Simulation summary

When the gas-phase EI fragmentation pathway PCl2 + e⁻ → PCl + Cl⁺ + 2e⁻ is calculated with CCSD(T)//ωB97X-D3(BJ) (remark: not checked against measurements), the thermodynamic threshold energy at 0 K is 16.13 eV.